First-principles data

AlN [P63mc], cleavage through a sheet of interstitial Li in the (10-10) plane, wurtzite structure, 1.62 Li per nm² or 1 per 4 primitive cells of the plane, neutral cell, cut between atomic planes 1.79 Å apart, with Al and N outermost on both sides by HSE06 on r²SCAN geometries (remark: not checked against measurements; may depend on the slab's thickness) => relaxed ΔW_sep per Li atom (bulk-to-surface E_seg, negative if embrittling) -4.68 eV, relative shift of the relaxed separation work from the pure-crystal value -26.0 %, relaxed work of separation W_sep (both surfaces combined) 3.46 J/m²
Rh [Fm-3m, No. 225], cleavage through a sheet of Li on Rh sites in the (111) plane, 4.0 Li per nm² or 1 per 4 primitive cells of the plane, neutral cell, cut between atomic planes 2.19 Å apart by r2SCAN (remark: this method missed its lab check) => relaxed ΔW_sep per Li atom (bulk-to-surface E_seg, negative if embrittling) -0.36 eV, relative shift of the relaxed separation work from the pure-crystal value -5.1 %